1. Sn2STe in Pm, +1.5% biaxial strain in the (010) plane, other dimensions held: r2SCAN+rVV10 calculated band gap 0.0 eV
2. magnesium sulphide in P63mc: DFT-PBEsol static εr 7; vs experiment: MgS (rock salt, Fm-3m): static permittivity = 11
3. Ge3Sn in C2/m: PET-OMat-S (machine-learned potential) enthalpy of formation 0.0 eV/atom
4. hafnium zirconium vanadium sulfide (HfZrV2S8) in P2/m: PBE+D3(BJ) d_min(V–first shell) 2.389 Å, longest center-to-vertex distance in the V coordination polyhedron 2.400 Å